First-principles data

When Sm3Co2Si3 (samarium cobalt silicide) (Cmcm, orthorhombic) is calculated with PBE, the formation energy is -0.66 eV/atom.

When Li2BaMgP2O8 (P-3m1, trigonal) is calculated with PBEsol, the formation energy is -2.66 eV/atom.

We ran PBE on W2ReO9 (tungsten rhenium oxide) (Cmmm, orthorhombic) and found that its formation energy is -1.94 eV/atom.

We ran LDA on LiPdSn2 (Fm-3m) and found that its formation energy is -0.42 eV/atom.

We ran PBEsol on KLaTi2O6 (potassium lanthanum titanium oxide) (P4/mmm, tetragonal) and found that its formation energy is -3.17 eV/atom.

When Ba2ZrTiO6 (barium zirconium titanium oxide) (P4/mmm, tetragonal) (initial symmetry P4/mmm) is calculated with r2SCAN, the formation energy is -3.54 eV/atom.

We ran PBE+D3(BJ) on NaCl-type zinc sulphide (remark: doubtful: it includes the strain energy of another functional's geometry) and found that its formation energy is -0.67 eV/atom. As measured, ZnS (phase not stated) has a formation enthalpy of -202.9 kJ/mol (298 K).

When HoMn2Fe4Cd6 intermetallic (Immm, orthorhombic) is calculated with PBE, the formation energy is 0.17 eV/atom.